DFT results

crystal	symmetry	system	theory	remark	result
tetragonal In5CoSm(1 1 2)	P4/mmm	terminated by 2 In, with SmCoIn beneath	r²SCAN	-	tensile surface stress τ averaged over in-plane directions 1.9 N/m
monoclinic MoTi2C2(0 1 0)	C2/m	MoTi2C2-terminated, with MoTi2C2 beneath	r²SCAN	-	γ_surf 1.93 J/m²
CaAl2O4	P21/m	(101) surface, ending in AlO over AlO3, from the bulk band edges	r²SCAN	-	ionization potential 5.97 eV
bixbyite In2O3	-	complex formed by a fluorine-on-oxygen substitution and a magnesium-on-indium substitution	HSE	the host may rearrange around Mg_In(+1)	binding energy (positive if bound) for Fermi level at the host's own trapped hole's level 0.04 eV
monoclinic NaSbS2	C2/c	tin-on-antimony substitution	HSE	further charges may be stable	transition level ε(-1/0) measured from the VBM 0.40 eV; transition level ε(-1/0) measured down from the CBM 1.18 eV
ordered zincblende Si0.5Ge0.5	-	migration of the fluorine interstitial, charge state +1	CCSD(T) embedded in RPA+	At the lowest form or the saddle a carrier is only weakly bound, and spreads over much of the supercell; The program warned of gap_may_close; The region's orbitals weren't clearly set apart from the rest in both structures, so the two regions may not be alike; The program warned of embedding_orbital_count_uncertain and gap_may_close; not checked against measurements	ΔEm for three-dimensional migration 1.39 eV
monoclinic Tm2OS2(0 0 1)	P2_1/c	S-terminated, with S and O beneath	r²SCAN	4f levels left out	calculated Eg,surf 3.08 eV
orthorhombic CaO2(1 0 0)	Pna2_1	O-terminated, with Ca beneath, from the bulk band edges	HSE	-	ionization potential 5.35 eV
monoclinic Be2Ge2As3P	C2	dysprosium-on-germanium substitution	r²SCAN with HSE06 band edges	4f levels left out	transition level ε(-1/0) measured from the VBM 0.04 eV; transition level ε(-1/0) measured down from the CBM 1.29 eV
tetragonal Al3CuAs2Se2	P-4m2	fluorine-on-selenium substitution	r²SCAN with HSE06 band edges	-	transition level ε(-1/+1) measured from the VBM 1.36 eV; transition level ε(-1/+1) measured down from the CBM 0.67 eV
m-HfO2	-	complex formed by a nitrogen-on-oxygen substitution and a sulfur-on-oxygen substitution	HSE	N_O–S_O(+7) has rearranged away from the named sites; N_O–S_O(+7) may not be converged; the host may rearrange around N_O(+3); a level of N_O–S_O may be missing	binding energy (positive if bound) for N_O^••• + S_O^•••• → (N_O-S_O)^••••••• 1.21 eV
ε-Al8Fe5	-	dilute P solute	r²SCAN	it replaces Al	ΔH_soln (at solute saturation) 1.32 eV; ΔV -2.9 Å³ per solute atom